First-principles data

Task: estimate the DFT (r2SCAN) result for the Nb_Ti defect in HfZr2TiSi4 (Pm) (site fraction 1/4).
Answer: density of electronic states g(E) within roughly 0.4 eV on either side of the Fermi level 0.310 states/eV per atom

Task: estimate the PBE+D3(BJ) result for an isolated sheet of TaSn2S3Se3 (Cm) (1 monolayer).
Answer: cleavage energy 0.38 J/m²

Q: What does DFT-PBEsol give for the (111) surface of cubic BaF2 (Fm-3m) (7.2 Å film) (remark: doubtful: it includes the strain energy of another functional's geometry)?
A: The E_surf is 0.32 J/m².
As measured, it has a surface energy of 0.28 J/m² (single crystal, (111) face, low temperature, cleavage).

Task: estimate the DFT-PBE result for WGeSi (100) (I4mm) (film 6.6 angstroms in thickness).
Answer: average nearest-neighbor distance 2.593 Å, slab thickness d between the centres of the outermost atoms 5.210 Å and minimum atomic pair distance r_min 2.540 Å

Task: estimate the DFT (LDA) result for ZrCl4 (P2/c) (remark: doubtful: it includes the strain energy of another functional's geometry).
Answer: heat of formation -2.00 eV atom⁻¹
Experiment gives it a formation enthalpy of -982 kJ/mol, or -2.036 eV/atom (298 K).

Task: estimate the DFT-PBE result for the (110) surface of B2 NiMn (Pm-3m) (12.2 Å film) (remark: doubtful: it includes the strain energy of another functional's geometry).
Answer: E_surf 1.70 J/m²

Task: estimate the DFT-PBE result for NaAgTiWO6 (R3).
Answer: average electron effective mass 1.22 m_e

Q: What does DFT (r2SCAN) give for the Cd_Al defect in Sc3AlN4 (R-3m) (site fraction 1/4)?
A: The theoretical largest gap near EF is 0.794 eV and the theoretical E_gap (HOMO-LUMO) is 0.000 eV.

Task: estimate the DFT-PBEsol result for a slab cut parallel to the (100) plane of PdSi (t ≈ 11 Å, outermost Si atoms replaced with Ge).
Answer: theoretical Eg 0.00 eV

Task: estimate the DFT-PBEsol result for C substituting for N (site 4 of 8) in SiGe5N8 (Pm) (1 in 16).
Answer: total magnetic moment per cell 1 μ_B and largest local spin magnetic moment μ_spin 0.243 μ_B

Q: What does HSE06@PBE give for zincblende SiGe (110) (d_slab = 7.9 Å, hydrogen termination)?
A: The E_vac − E_VBM is 4.95 eV.

Q: What does DFT (LDA) give for HfZrSiGeO8 (I-4m2)?
A: The heat of formation is -3.29 eV atom⁻¹.